Calculated properties

compound  space group  method  result
monoclinic Cu1 Ge2 Sr2  #12  r2SCAN meta-GGA  mean Bader charge on strontium atoms 1.35 e; mean Bader charge on copper atoms -0.43 e; mean Bader charge on germanium atoms -1.13 e
hexagonal Ba1 Ge1 O9 Si3  #188  r2SCAN meta-GGA  mean Bader charge on barium atoms 1.71 e; mean Bader charge on germanium atoms 2.68 e; mean Bader charge on silicon atoms 3.33 e; mean Bader charge on oxygen atoms -1.60 e
tetragonal Br5 I1 Rb2 Sn1  #107  r2SCAN+rVV10  mean Bader charge on rubidium atoms 0.87 e; mean Bader charge on tin atoms 1.72 e; mean Bader charge on iodine atoms -0.48 e; mean Bader charge on bromine atoms -0.60 e
monoclinic As2 Lu1 Na1 O7  #5  r2SCAN meta-GGA  mean Bader charge on sodium atoms 0.90 e; mean Bader charge on lutetium atoms 2.30 e; mean Bader charge on arsenic atoms 2.88 e; mean Bader charge on oxygen atoms -1.28 e
monoclinic Na2 Pb3 Te6 Zr1  #12  r2SCAN+rVV10  mean Bader charge on sodium atoms 0.84 e; mean Bader charge on lead atoms 0.79 e; mean Bader charge on zirconium atoms 1.83 e; mean Bader charge on tellurium atoms -0.98 e
MoCrAl2B2  Amm2  r2SCAN meta-GGA  mean Bader charge on molybdenum atoms -0.27 e; mean Bader charge on chromium atoms 0.22 e; mean Bader charge on aluminum atoms 1.05 e; mean Bader charge on boron atoms -1.03 e
monoclinic bismuth selenide (Bi₂Se₃)  #11  r2SCAN+rVV10  mean Bader charge on bismuth atoms 1.14 e; mean Bader charge on selenium atoms -0.76 e
tetragonal Ca4 In1 O5  #87  r2SCAN meta-GGA  mean Bader charge on calcium atoms 1.54 e; mean Bader charge on indium atoms 1.19 e; mean Bader charge on oxygen atoms -1.47 e